Compound  Space group  Theory  Result
tetragonal CaAu2F8  I422, no. 97  r²SCAN  average QTAIM atomic volume of Ca 11.6 Å^3; average QTAIM atomic volume of Au 16.8 Å^3; average QTAIM atomic volume of F 14.4 Å^3
tetragonal GdZnSn2  P4/nmm, no. 129  r²SCAN  average QTAIM atomic volume of Gd 19.0 Å^3; average QTAIM atomic volume of Zn 17.5 Å^3; average QTAIM atomic volume of Sn 28.9 Å^3
monoclinic Ni3PdSi4  P21/m, no. 11  r²SCAN  average QTAIM atomic volume of Ni 12.1 Å^3; average QTAIM atomic volume of Pd 16.6 Å^3; average QTAIM atomic volume of Si 12.1 Å^3
CsPbScTe3  P21/m  r2SCAN+rVV10  average QTAIM atomic volume of Cs 40.3 Å^3; average QTAIM atomic volume of Pb 30.5 Å^3; average QTAIM atomic volume of Sc 12.1 Å^3; average QTAIM atomic volume of Te 47.4 Å^3
trigonal YAg8In3  P3m1, no. 156  r²SCAN  average QTAIM atomic volume of Y 16.6 Å^3; average QTAIM atomic volume of Ag 19.3 Å^3; average QTAIM atomic volume of In 23.2 Å^3
monoclinic Cs4Pb9  P21/c, no. 14  r²SCAN  average QTAIM atomic volume of Cs 46.2 Å^3; average QTAIM atomic volume of Pb 45.9 Å^3
TiMnIr2  P4/mmm  r²SCAN  average QTAIM atomic volume of Ti 8.6 Å^3; average QTAIM atomic volume of Mn 9.9 Å^3; average QTAIM atomic volume of Ir 19.3 Å^3
monoclinic La3RhPd  P21/c, no. 14  r²SCAN  average QTAIM atomic volume of La 26.7 Å^3; average QTAIM atomic volume of Rh 31.4 Å^3; average QTAIM atomic volume of Pd 30.9 Å^3
triclinic La2S6O21  P-1, no. 2  r²SCAN  average QTAIM atomic volume of La 18.0 Å^3; average QTAIM atomic volume of S 3.7 Å^3; average QTAIM atomic volume of O 16.1 Å^3
trigonal BaCe(AsO4)2  P-3, no. 147  r²SCAN  average QTAIM atomic volume of Ba 25.3 Å^3; average QTAIM atomic volume of Ce 16.3 Å^3; average QTAIM atomic volume of As 8.0 Å^3; average QTAIM atomic volume of O 17.7 Å^3
orthorhombic CuAgAu14  Amm2, no. 38  r²SCAN  average QTAIM atomic volume of Cu 12.1 Å^3; average QTAIM atomic volume of Ag 15.3 Å^3; average QTAIM atomic volume of Au 17.7 Å^3
monoclinic BaCu3Ga2  C2/m, no. 12  r²SCAN  average QTAIM atomic volume of Ba 30.2 Å^3; average QTAIM atomic volume of Cu 16.1 Å^3; average QTAIM atomic volume of Ga 20.9 Å^3